{"formula": "S–Rb pair (neutral atoms, isolated)", "case": "lowest-lying state found, measured from the free-atom dissociation limit", "xc": "scalar-relativistic PBE0", "remark": "not checked against measurements", "interaction energy (0.2 Å apart) [eV]": 10944.6, "interaction energy (0.25 Å apart) [eV]": 6714.6, "interaction energy (0.3 Å apart) [eV]": 4371.4, "interaction energy (0.35 Å apart) [eV]": 3008.6, "interaction energy (0.4 Å apart) [eV]": 2170.0, "interaction energy (0.45 Å apart) [eV]": 1601.4}
{"formula": "H_i defect in a W(001)–orthorhombic Hf0.5Zr0.5O2–W(001) heterostructure", "case": "8.1 Å from the electrode's outer plane at interface 1, in the orthorhombic Hf0.5Zr0.5O2, 7.5×10¹³ per cm²", "xc": "HSE06", "remark": "one site in one model", "charge state at the electrode's Fermi level [e]": -1, "number of Bader electrons that the electrode gains from the defect": -0.23, "length of the H atom's shortest bond, to Zr [Å]": 2.01, "Bader charge of the H atom [e]": -0.54}
{"formula": "beta-silicon nitride", "sg": "P63/m", "case": "Vac_N-H_i pair, charge -3, spin 1/2, on the N site with 3 Si at a mean 1.74 Å, about Cs symmetry, nucleus: Si with 3 N at 1.83 Å and 1 Si at 2.38 Å, 2.38 Å from the atom with the most spin, mean of 2 alike", "xc": "DD-PBE0 on HSE06 geometries", "net spin on the atom (in its Voronoi cell) [electrons]": 0.194}
{"formula": "ZrO2 (monoclinic, P21/c)", "case": "-1% biaxial strain relative to the polar phase's (001) plane, lowest-energy orientation for this phase", "xc": "r2SCAN+rVV10", "effective coordination number of Zr": 6.7, "mean bond length of Zr [Å]": 2.133, "effective coordination number of O": 3.4, "mean bond length of O [Å]": 2.132}
{"formula": "gas-phase reaction [Ti(OiPr)4]2 → 2 Ti(OiPr)4", "xc": "r2SCAN-D4//PBE0-D3(BJ)", "remark": "not checked against measurements", "dissociation enthalpy at 298 K [kJ/mol]": 80.8}
{"formula": "(Ga, P) co-doped TiO2 in the α-PbO2 structure (1 Ga and 1 P on Ti sites per 8 f.u.)", "case": "lowest in energy of the arrangements tried, cell shape and volume relaxed", "xc": "PBEsol", "remark": "the same calculation in r2SCAN+rVV10 missed its lab check; the α-PbO2-type cell is partly reconstructed; these methods wrongly put other TiO2 phases below rutile; the α-PbO2-type cell's phonons weren't tested", "energy relative to the rutile phase [meV per formula unit]": 0.3}
{"formula": "oxygen adatom on bromine-precovered molybdenum (110) (3.6 × 10¹⁴ Br atoms/cm²)", "case": "slab area 1.12 × 10⁻¹⁴ cm² per cell", "xc": "optB88-vdW//rev-vdW-DF2", "remark": "the same calculation in rev-vdW-DF2 missed its lab check on clean surfaces", "formation energy (against H2O(g) and H2(g)) [eV]": -1.85, "change in adsorption energy from the clean surface (positive if weaker) [eV]": 0.06}
{"formula": "a-HfO2 (6.7 OH/nm²)", "case": "surface O atom (bonded to H and Hf, and to Hf of the adsorbate; level with the adsorbate-free surface's top heavy atom; one of 2 alike) beside intact adsorbed HfCl4, adsorbed at an areal density of 0.84/nm²", "xc": "r2SCAN ΔSCF on r2SCAN+rVV10 geometries", "remark": "its lab check passed, but had no case like this; one small patch, and a learned potential made the glass", "core-level O 1s binding energy (from the vacuum level of the adsorbate-free surface, calibrated to one measured line) [eV]": 536.58, "core-level O 1s binding-energy shift (relative to the substrate's own line) [eV]": 2.24, "initial-state part of the O 1s shift (relative to the substrate's own line) [eV]": 1.07, "final-state (screening) part of the O 1s shift (relative to the substrate's own line) [eV]": 1.17}
{"formula": "rock-salt titanium mononitride", "sg": "Fm-3m", "case": "vacancy-mediated fluorine diffusion on the nitrogen sublattice, path: the lowest for long-range travel", "xc": "RPBE", "remark": "a rival form or path lies close; not checked against measurements", "migration volume (positive if pressure raises the barrier) [Å³]": 5.5, "slope of the migration barrier with tensile biaxial strain in the (001) plane (minimum over orientations) [meV/%]": -174, "slope of the migration barrier with tensile biaxial strain in the (001) plane (maximum over orientations) [meV/%]": -96, "slope of the migration barrier with tensile strain under uniaxial stress along [100] (minimum over orientations) [meV/%]": -93, "slope of the migration barrier with tensile strain under uniaxial stress along [100] (maximum over orientations) [meV/%]": -29}
{"formula": "tetragonal (P42/nmc) Hf0.5Zr0.5O2 with Y on 6.25% of the cation sites and compensating vacancies on 1.56% of the O sites", "case": "clamped to the polar phase's (111) plane at -3% biaxial strain, in its own lowest orientation, one quasi-random Hf15Zr15Y2O63 cell", "xc": "HSE06 on r2SCAN+rVV10 geometries", "remark": "not checked against measurements; the tetragonal cell is distorted, and is tetragonal only on average", "calculated band gap (counting any defect levels) [eV]": 5.5}
{"formula": "surface reaction TiBr4* + AlCl3* → AlBrCl3* + TiBr3* on the Al-terminated γ-TiAl(110) surface", "xc": "r2SCAN+rVV10//rev-vdW-DF2", "remark": "this method puts whole depositions too far uphill; the energy of spin polarization is rev-vdW-DF2's; the slab's lower magnetic state isn't used", "reaction energy (each species adsorbed separately) [eV]": 0.68}
{"formula": "gas-phase dissociative ionization e⁻ + Mg(OH)(OMe) → Mg(OH)⁺ + OCH3 + 2 e⁻", "xc": "B2GP-PLYP-D3(BJ)//ωB97X-D3(BJ)", "remark": "not checked against measurements", "thermochemical threshold energy at 0 K [eV]": 11.51}
{"formula": "an N vacancy near the interface of h-BN on monolayer MoS2", "case": "1.8 Å into the h-BN from interface 1, total charge +2, reaction: H in the N vacancy → the vacancy + H on a nearby anion", "xc": "HISS + transition-state theory with a kT/h prefactor", "remark": "one path at one site in one model; more than one step, with one saddle converged; not checked against measurements", "log10 of the zero-point-corrected forward rate per second (at 125 °C)": -7.9, "log10 of the zero-point-corrected forward rate per second (at 400 °C)": 0.8, "log10 of the zero-point-corrected reverse rate per second (at 125 °C)": 4.0, "log10 of the zero-point-corrected reverse rate per second (at 400 °C)": 7.9}
{"formula": "diamond cubic silicon", "sg": "Fd-3m", "case": "Au_Si-C_Si pair, charge 0, Cs but nearly C3v symmetry, local vibrational mode: the highest of 2", "xc": "PBEsol at r2SCAN's lattice", "harmonic wavenumber (64-site cell, one k-point) [cm-1]": 682}
{"formula": "bond cleavage in Mo(NH)Cl* yielding Mo(NH)* and Cl* on the Mo/N-terminated (001) facet of β-phase Mo2N", "xc": "RPBE//rev-vdW-DF2", "activation barrier from the adsorbed reactant [eV]": 1.15}
{"formula": "tetragonal rutile stannic oxide", "case": "Bi_Sn, charge +1, atom: O with 2 Sn at 2.09 Å and 1 Bi at 2.10 Å, 2.1 Å from the defect", "xc": "r2SCAN ΔSCF", "remark": "such values missed their lab check", "core-level O 1s binding-energy shift (relative to the perfect crystal) [eV]": 0.57, "initial-state part of the O 1s shift (relative to the perfect crystal) [eV]": 0.88, "final-state (screening) part of the O 1s shift (relative to the perfect crystal) [eV]": -0.31}
{"formula": "MgNi2P", "sg": "Pnma", "case": "r2SCAN-relaxed structure, c < b < a", "xc": "LAK + Boltzmann transport with a constant mean free path", "remark": "not checked against measurements", "transverse orbital magnetoresistance Δρ/ρ (averaged over three axes, with field times mean free path at 100 T nm) [%]": 4.1, "transverse orbital magnetoresistance Δρ/ρ (averaged over three axes, with field times mean free path at 1000 T nm) [%]": 85, "longitudinal orbital magnetoresistance Δρ/ρ (averaged over three axes, with field times mean free path at 100 T nm) [%]": 1.6, "longitudinal orbital magnetoresistance Δρ/ρ (averaged over three axes, with field times mean free path at 1000 T nm) [%]": 25}
{"formula": "clean Co(0001)", "case": "(cyclopentadienyl)tris(dimethylamido)hafnium adsorbed, 0.84 nm² of surface per supercell", "xc": "RPBE//r2SCAN+rVV10", "remark": "not checked against measurements; crowded by its periodic images", "molecular adsorption energy (negative if bound) [eV]": 1.88}
{"formula": "CuAu-ordered GaAlAs2", "sg": "P-4m2", "case": "Pt on Al's site, an ordered alloy", "xc": "HSE06", "remark": "spin-orbit coupling matters here, and is left out; less sure for a partly filled d or f shell", "transition level above valence band (+1/0) [eV]": 0.38, "transition level below conduction band (+1/0) [eV]": 1.47, "transition level above valence band (0/-1) [eV]": 0.83, "transition level below conduction band (0/-1) [eV]": 1.02, "transition level above valence band (-1/-2) [eV]": 1.53, "transition level below conduction band (-1/-2) [eV]": 0.31}
{"formula": "amorphous In-Ga-Zn oxide (In:Ga:Zn = 3:1:1)", "case": "O atom (bonded to 2 In and 1 Ga; 3.62 Å from the defect) at an O vacancy holding one H (charge -1; as H on metal; the missing O was bonded to 2 In and 1 Zn; nearest metals In at 1.6 Å, In at 2.1 Å, In at 2.2 Å, Zn at 2.6 Å and Zn at 3.1 Å)", "xc": "LAK on r2SCAN geometries", "remark": "such values missed their lab check; a learned potential made the glass; it may ionize in a larger cell; metals trap two of the electrons, and in HSE06 such forms are almost never as stable as charge +1", "quadrupole coupling C_Q of ¹⁷O [MHz]": 3.94}
{"formula": "amorphous In-Ga-O with In:Ga = 2:1", "case": "O atom (neighbours Ga at 1.91 Å (which has 4 O), Ga at 1.98 Å (5 O), In at 2.27 Å (6 O), In at 2.40 Å (3 O); 2.51 Å from the defect) at an O vacancy holding one H (charge -1; as H on metal; the missing O was bonded to 2 In and 1 Ga; nearest metals In at 1.4 Å, In at 1.9 Å, Ga at 2.2 Å, In at 3.4 Å and In at 3.4 Å)", "xc": "HSE06 ΔSCF on r2SCAN geometries", "remark": "not checked against measurements; a learned potential made the glass; metals trap two of the electrons, and in HSE06 such forms are almost never as stable as charge +1; without the cell's charged background, about 0.2 eV higher per unit of positive charge", "core-level O 1s binding-energy shift (relative to its element's mean in the defect-free film) [eV]": 0.29}
{"formula": "gaseous ZnEt(iPr)", "case": "name: ethyl(isopropyl)zinc", "xc": "ωB97X-D3(BJ)", "shortest Zn-C distance (center to ligand) [Å]": 1.956, "longest Zn-C distance (center to ligand) [Å]": 1.964, "C-Zn-C angle [degrees]": 179}
{"formula": "clean (10-10) facet of AlN", "case": "etch step *AlBr + HBr(g) → *AlBr-Br + H (on 1 N) (HBr splitting its H-Br bond; once the site has reacted with 1 HBr), simulation box with 0.93 nm² in-plane area", "xc": "HSE06-D3(BJ)//r2SCAN+rVV10", "remark": "not checked against measurements", "adsorption energy before reaction (negative if bound) [eV]": -0.99}
{"formula": "gas-phase dissociative ionization e⁻ + ScCl3(NHMe2) → ScCl2(NHMe2) + Cl⁺ + 2 e⁻", "xc": "r2SCAN-D4//ωB97X-D3(BJ)", "remark": "not checked against measurements", "thermochemical threshold energy at 0 K [eV]": 18.45}